First-principles data

* Ba2Ni3PtP8 (P-4m2, tetragonal): r²SCAN density of states within about 0.4 eV of the Fermi level 0.356 states/eV per atom
* Y4CuO7 (C2/m, monoclinic): LDA density of states within about 0.4 eV of the Fermi level 0.065 states/eV per atom
* NbSn4S8Se2 (P3m1, trigonal): HSE06 density of states within about 0.4 eV of the Fermi level 0.114 states/eV per atom
* NbWMn2 (P4/mmm, tetragonal), P4/mmm order with 33% unlike pairs: HSE06 density of states within about 0.4 eV of the Fermi level 0.420 states/eV per atom
* Ba2CoB2O6 (R-3m), +1.2% biaxial strain in the (0001) plane: mBEEF (remark: doubtful: the average over energy may be far from the value at the Fermi level itself, and can even change the other way) density of states within about 0.4 eV of the Fermi level 0.255 states/eV per atom
* ordered Hf0.25Zr0.75Si2 (P-1, triclinic): BEEF-vdW density of states within about 0.4 eV of the Fermi level 0.277 states/eV per atom
* NiAg2Cu2Ir2 (P1, triclinic), Cm order with 82% unlike pairs: EV93 density of states within about 0.4 eV of the Fermi level 1.138 states/eV per atom
* SrFeAlSe4 (P4/nbm, tetragonal), at 3 GPa: PBEsol density of states within about 0.4 eV of the Fermi level 0.454 states/eV per atom, spin polarisation near the Fermi level -14.46 %, largest spin moment on one atom 3.350 μB, magnetocrystalline anisotropy (positive for an easy axis) -0.169 meV/atom, magnetocrystalline anisotropy per volume (positive for an easy axis) -1.148 MJ/m³, orbital moment of the most magnetic element 0.068 μB
* Pd3Ni3GeSi5 (P4mm), -2.4% uniaxial strain along [110]: r²SCAN density of states within about 0.4 eV of the Fermi level 0.282 states/eV per atom, energy relative to the unstrained cell 5.988 meV/atom, uniaxial stress, positive in tension -6.040 GPa
* Nb2Sn3S2Se8 (P3m1, trigonal): TASK density of states within about 0.4 eV of the Fermi level 0.281 states/eV per atom
* Hf3NbO8 (Cmmm, orthorhombic), +2% uniaxial strain along [001]: PBEsol (remark: doubtful: a missing or small moment may come from starting with too little spin, or none) density of states within about 0.4 eV of the Fermi level 0.398 states/eV per atom
* Ba8Cu3Au3Zn2 (Fmm2, orthorhombic), Fmm2 order with 25% unlike pairs: r²SCAN density of states within about 0.4 eV of the Fermi level 0.743 states/eV per atom, energy relative to the Fmm2 order with 100% unlike pairs -1.153 meV/atom